amorphous InGaZnO_x (In/Ga/Zn molar ratio 2/3/1), Ga atom (bonded to 5 O at 1.84 to 2.22 Å), defect-free, quenched sample 7; HSE06 on r²SCAN geometries (remark: such values missed their lab check; a learned potential made the glass); ⁷¹Ga quadrupole coupling constant (C_Q) 30.0 MHz
amorphous InGaZnO_x (In/Ga/Zn molar ratio 1/4/1), Ga atom (bonded to 4 O; 3.55 Å from the defect) at an O vacancy (charge 0; the missing O was bonded to 1 In, 2 Ga and 1 Zn; nearest metals Ga at 1.5 Å, Zn at 1.7 Å, Ga at 2.3 Å, In at 2.3 Å and Ga at 3.5 Å); LAK on r²SCAN geometries (remark: such values missed their lab check; a learned potential made the glass); ⁷¹Ga quadrupole coupling constant (C_Q) 13.3 MHz
amorphous gallium-zinc oxide (1:1 Ga:Zn), Ga atom (bonded to 5 O; 3.97 Å from the defect) at an O vacancy holding two H (charge 0; as two H on metals; the missing O was bonded to 1 Ga and 2 Zn; nearest metals Ga at 1.8 Å, Zn at 2.0 Å, Zn at 2.1 Å, Zn at 2.8 Å and Zn at 3.7 Å); HSE06 on r²SCAN geometries (remark: such values missed their lab check; a learned potential made the glass); ⁷¹Ga quadrupole coupling constant (C_Q) -28.0 MHz
amorphous gallium-zinc oxide (5:1 Ga:Zn), Ga atom (bonded to 4 O; 3.18 Å from the defect) at interstitial H (charge +1; as a hydroxyl; nearest metals Ga at 2.3 Å, Ga at 2.8 Å, Ga at 2.9 Å, Zn at 2.9 Å and Ga at 3.1 Å); HSE06 on r²SCAN geometries (remark: such values missed their lab check; a learned potential made the glass); ⁷¹Ga quadrupole coupling constant (C_Q) -21.2 MHz
amorphous InGaZnO_x (In/Ga/Zn molar ratio 4/1/1), Ga atom (bonded to 5 O; 3.87 Å from the defect) at an O vacancy with one H 4.1 Å away (charge -1; as H on metal; the missing O was bonded to 3 In and 1 Ga; the metals nearest to the vacant site are In at 1.6 Å, In at 1.7 Å, In at 2.5 Å, In at 3.3 Å and In at 3.4 Å); LAK on r²SCAN geometries (remark: such values missed their lab check; a learned potential made the glass; it may ionize in a larger cell; metals trap two of the electrons, and in HSE06 such forms are almost never as stable as charge +1); ⁷¹Ga quadrupole coupling constant (C_Q) 14.5 MHz
amorphous In-Ga oxide (In:Ga = 1:5), Ga atom (with a share of the trapped electrons; neighbours O at 1.94, 1.95, 1.99 and 2.14 Å; nearest metal Ga at 2.44 Å; 1.71 Å from the defect) at an O vacancy with one H 3.0 Å away (charge -1; as H on metal; the missing O was bonded to 3 Ga; the metals nearest to the vacant site are Ga at 1.4 Å, Ga at 1.7 Å, Ga at 2.2 Å, Ga at 3.5 Å and Ga at 3.5 Å); DFT (r2SCAN) (remark: such values missed their lab check; a learned potential made the glass; metals trap two of the electrons, and in HSE06 such forms are almost never as stable as charge +1; includes a lasting rearrangement of the glass); ⁷¹Ga quadrupole coupling constant (C_Q) -22.8 MHz; quadrupole asymmetry parameter η 0.84
amorphous Ga-Zn oxide (Ga:Zn = 2:1), Ga atom (bonded to 5 O; 3.85 Å from the defect) at an O vacancy (charge 0; the missing O was bonded to 3 Ga; nearest metals Ga at 1.3 Å, Ga at 1.8 Å, Ga at 2.9 Å, Zn at 3.4 Å and Ga at 3.5 Å); HSE06 on r²SCAN geometries (remark: such values missed their lab check; a learned potential made the glass; includes a lasting rearrangement of the glass); ⁷¹Ga quadrupole coupling constant (C_Q) -11.2 MHz
am-Ga2O3, Ga atom (with a share of the trapped electrons; neighbours O at 1.87, 1.89 and 1.92 Å; nearest metal Ga at 2.46 Å; 1.53 Å from the defect) at an O vacancy (charge 0; the missing O was bonded to 3 Ga; nearest metals Ga at 1.4 Å, Ga at 1.5 Å, Ga at 2.8 Å, Ga at 3.2 Å and Ga at 3.3 Å); DFT (r2SCAN) (remark: such values missed their lab check; a learned potential made the glass); ⁷¹Ga quadrupole coupling constant (C_Q) 15.7 MHz; quadrupole asymmetry parameter η 0.68
amorphous indium-gallium oxide (1:2 In:Ga), Ga atom (bonded to 4 O; 3.54 Å from the defect) at an O vacancy (charge +2; the missing O was bonded to 1 In and 2 Ga; nearest metals Ga at 2.0 Å, Ga at 2.1 Å, In at 2.2 Å, Ga at 3.3 Å and Ga at 3.5 Å); LAK on r²SCAN geometries (remark: such values missed their lab check; a learned potential made the glass); ⁷¹Ga quadrupole coupling constant (C_Q) -23.7 MHz
amorphous gallium-zinc oxide (1:2 Ga:Zn), Ga atom (bonded to 5 O at 1.84 to 2.14 Å), defect-free, quenched sample 5; DFT (r2SCAN) (remark: such values missed their lab check; a learned potential made the glass); ⁷¹Ga quadrupole coupling constant (C_Q) -23.5 MHz; quadrupole asymmetry parameter η 0.36
amorphous InGaZnO4 generated with a cooling rate of 3 K/ps, Ga atom (bonded to 4 O; to 5 O without the defect; 2.46 Å from the defect) at an O vacancy holding one H (charge -1; as H on metal; the missing O was bonded to 2 Ga and 2 Zn; nearest metals Ga at 1.6 Å, Zn at 1.7 Å, Zn at 2.0 Å, Ga at 2.5 Å and Zn at 3.4 Å); HSE06 on r²SCAN geometries (remark: such values missed their lab check; a learned potential made the glass; it may ionize in a larger cell; metals trap two of the electrons, and in HSE06 such forms are almost never as stable as charge +1); ⁷¹Ga quadrupole coupling constant (C_Q) 18.5 MHz
amorphous indium-gallium oxide (1:1 In:Ga), Ga atom (bonded to 4 O at 1.82 to 1.86 Å), defect-free, quenched sample 8; HSE06 on r²SCAN geometries (remark: such values missed their lab check; a learned potential made the glass); ⁷¹Ga quadrupole coupling constant (C_Q) 17.1 MHz
amorphous In-Ga-Zn oxide (In:Ga:Zn = 2:1:3), Ga atom (with a share of the trapped electrons; neighbours O at 1.86, 1.88 and 1.94 Å; nearest metal Zn at 2.53 Å; 1.56 Å from the defect) at an O vacancy (charge 0; the missing O was bonded to 1 Ga and 3 Zn; nearest metals Ga at 1.6 Å, Zn at 1.7 Å, Zn at 1.9 Å, Zn at 2.4 Å and Zn at 3.4 Å); HSE06 on r²SCAN geometries (remark: such values missed their lab check; a learned potential made the glass); ⁷¹Ga quadrupole coupling constant (C_Q) 15.6 MHz; quadrupole asymmetry parameter η 0.08
amorphous In-Ga-Zn oxide (In:Ga:Zn = 3:2:1), Ga atom (bonded to 4 O; 2.96 Å from the defect) at interstitial H (charge +1; as a hydroxyl; nearest metals Zn at 2.3 Å, Ga at 2.4 Å, In at 2.6 Å, Ga at 3.0 Å and In at 3.0 Å); LAK on r²SCAN geometries (remark: such values missed their lab check; a learned potential made the glass); ⁷¹Ga quadrupole coupling constant (C_Q) 12.4 MHz
amorphous InGaZnO_x (In/Ga/Zn molar ratio 10/1/1), Ga atom (bonded to 5 O at 1.83 to 2.13 Å), defect-free, quenched sample 7; DFT (r2SCAN) (remark: such values missed their lab check; a learned potential made the glass; the sign means little, as η is near 1); ⁷¹Ga quadrupole coupling constant (C_Q) 16.0 MHz; quadrupole asymmetry parameter η 0.97